First-principles data

otherwise clean Si(001)-2×1, strained by −1.5% in its plane, reaction BH2* → BH* + H* (decomposition of an adsorbed fragment; the group's H moves to a surface Si atom that is three or more bonds from its site, and its B atom bonds to a surface Si atom that is two bonds from its site) at the two atoms of one dimer (Si-BH2 and Si-H), 2.29 nm² cell by transition-state theory on HSE06-D3(BJ)//r2SCAN+rVV10 (remark: r2SCAN+rVV10 missed its lab check on barriers; a lower path may exist; a state with two lone dangling bonds may have a lower, spin-polarized form; the surface rearranged as it relaxed) → common logarithm of the rate constant in s⁻¹ for going from the path's initial state over the barrier at 400 °C -1.0, common logarithm of the rate constant in s⁻¹ for going from the path's initial state over the barrier at 600 °C 2.4, common logarithm of the rate constant in s⁻¹ for going from the path's initial state over the barrier at 800 °C 4.5, common logarithm of the rate constant in s⁻¹ for going from the path's initial state over the barrier at 1000 °C 6.0